Simulation summary

DFT (r2SCAN) gives the (11-20) face of Zn3Hg2S4Se (R3m) (t_film = 5.9 Å) a surface formation energy of 0.35 J m⁻².
DFT (PBEsol) gives a slab cut parallel to the (100) plane of Ga3Ta (roughly 10 Å in thickness, outermost Ga sites occupied by Cd) a density of states within about 0.2 eV of the Fermi energy of 0.607 states/eV per atom.
hybrid DFT (HSE06) gives the (100) face of PdSeS (Pca2_1) (t_film = 5.8 Å) a CBM depth below vacuum of 4.52 eV.
rev-vdW-DF2 predicts that a two-dimensional (2D) nanosheet of GeBiSbTe4 (R3m) (1-layer-thick film) (remark: doubtful) has a CBM depth below vacuum of 5.01 eV.